{"compound": "cesium protactinium plutonium oxide (Cs2Pa3PuO12)", "space_group": "R-3m", "method": "r²SCAN", "B_0 [GPa]": 70}
{"compound": "Ba-Pd-Ga-Al compound Ba2Pd2GaAl", "space_group": "Ibam", "method": "r2SCAN+rVV10", "5p-projected electron count per Ba site in the occupied bands": 6.0, "centre of gravity of the occupied Ba 5p states with respect to the Fermi energy [eV]": -14.04, "4d-projected electron count per Pd site in the occupied bands": 9.4, "centre of gravity of the occupied Pd 4d states with respect to the Fermi energy [eV]": -3.40, "4s-projected electron count per Ga site in the occupied bands": 1.3, "centre of gravity of the occupied Ga 4s states with respect to the Fermi energy [eV]": -6.14}
{"compound": "NdCo9Si2", "space_group": "I41/amd", "method": "r²SCAN", "electric field gradient (EFG) V_zz at silicon nuclei [×10²¹ V/m²]": 2.17, "EFG asymmetry (Si)": 0.53}
{"compound": "Sc6Ni5Pd", "space_group": "Cmmm", "method": "r²SCAN", "elastic stiffness constant C44 [GPa]": 49.2, "elastic stiffness constant C55 [GPa]": 49.4, "elastic stiffness constant C66 [GPa]": 45.4}